First-principles data

| compound | space group | system | functional | remark | result |
|---|---|---|---|---|---|
| HfSiO4 | I41/amd | Ti on Hf's site next to a vacancy of Hf, charge -1, spin 1/2, about C1 symmetry, nucleus: O with 1 Si at 1.58 Å and 1 Hf at 2.00 Å, 2.9 Å from the atom with the most spin | HSE06 | this charge is never the stable one | integrated p spin density inside the atomic PAW sphere 0.020 electrons |
| C | Fd-3m | Be on C's site next to a vacancy of C, charge -2, spin 1, about C3v symmetry, nucleus: Be with 3 C at 1.73 Å, part of the defect, 2.32 Å from the atom with the most spin | HSE06 | - | integrated p spin density inside the atomic PAW sphere -0.027 electrons |
| c-BN | - | O_N–V_B, charge +1, spin 3/2, about C3v symmetry, nucleus: O with 3 B at 1.55 Å, part of the defect, 2.81 Å from the atom with the most spin | HSE06 | a state with opposed spins is lower; not HSE06's ground state | integrated p spin density inside the atomic PAW sphere 0.048 electrons |
| baddeleyite (ZrO2) | - | Si_Zr–V_O, charge +1, spin 1/2, on the O site with 3 Zr at a mean 2.09 Å, about C1 symmetry, nucleus: O with 1 Si at 1.70 Å and 3 Zr at 2.22 to 2.64 Å, 3.85 Å from the atom with the most spin | HSE06 | this charge is never the stable one | integrated p spin density inside the atomic PAW sphere 0.012 electrons |
| sapphire (Al2O3) | - | Mg_Al–N_O, charge +3, spin 1/2, about C1 symmetry, nucleus: N with 2 O at 1.34 to 1.35 Å and 1 Mg at 2.11 Å, part of the defect and with the most spin | HSE06 | - | integrated p spin density inside the atomic PAW sphere 0.480 electrons |
| monoclinic HfO2 | P21/c, #14 | Zr_Hf–O_i, charge +1, spin 1/2, about C1 symmetry, nucleus: O with 2 Hf at 2.06 to 2.13 Å, 1 Zr at 2.10 Å and 1 O at 2.20 Å, 2.2 Å from the atom with the most spin | HSE06 | this charge is never the stable one | integrated p spin density inside the atomic PAW sphere 0.170 electrons |
| MgO | - | N_O–Ti_Mg, charge -1, spin 1, about C2 symmetry, nucleus: N with 5 Mg at 2.05 to 2.07 Å and 1 Ti at 2.08 Å, part of the defect, 2.08 Å from the atom with the most spin | HSE06 | - | integrated p spin density inside the atomic PAW sphere 0.001 electrons |
| C-type Y2O3 | - | Ge_Y–H_i, charge -1, spin 1/2, on the Y site with 6 O at a mean 2.28 Å, about C1 symmetry, nucleus: O with 1 Ge at 1.92 Å and 3 Y at 2.23 to 2.39 Å, 1.92 Å from the atom with the most spin | HSE06 | this charge is never the stable one | integrated p spin density inside the atomic PAW sphere 0.032 electrons |
| anatase TiO2 | I41/amd | F on O's site next to Mg on Ti's site, charge 0, spin 1/2, about C2v symmetry, nucleus: Ti with 6 O at 1.84 to 2.07 Å, 2.07 Å from the atom with the most spin, mean of 2 alike | HSE06 | this charge is never the stable one | integrated p spin density inside the atomic PAW sphere -0.003 electrons; d-orbital spin population in the atom's PAW sphere -0.022 electrons |
| hexagonal La2O3 | P-3m1 | Fe on La's site, charge +3, spin 2, about C1 symmetry, nucleus: O with 1 Fe at 1.71 Å and 3 La at 2.63 to 2.87 Å, 1.71 Å from the atom with the most spin | HSE06 | this charge is never the stable one; a lower, rearranged state exists | integrated p spin density inside the atomic PAW sphere 0.100 electrons |
| β-Si3N4 | - | Bi_Si, charge -2, spin 1/2, about Cs symmetry, nucleus: N with 3 Si at 1.74 to 1.75 Å, 3.3 Å from the atom with the most spin, mean of 2 alike | HSE06 | - | integrated p spin density inside the atomic PAW sphere 0.008 electrons |
| ordered Hf0.5Zr0.5O2 | Pc, #7 | N_O–Si_Hf, polar orthorhombic phase, Hf and Zr in alternate (001) planes, charge +2, spin 1/2, on the O site with 2 Hf and 2 Zr at a mean 2.19 Å, about C1 symmetry, nucleus: O with 1 N at 1.36 Å, 1 Zr at 2.15 Å and 1 Hf at 2.24 Å, 1.36 Å from the atom with the most spin | HSE06 | - | integrated p spin density inside the atomic PAW sphere 0.162 electrons |